Compound  Space group  Theory  Remark  Energy of mixing ΔE_mix (reference states: TiPt3S3Se5 and TiPt3S3Te5, both in space group Cm) [meV per atom]
TiPt3S3Te4Se  Cm  vdW-DF  doubtful: it includes the strain energy of another functional's geometry  -1.497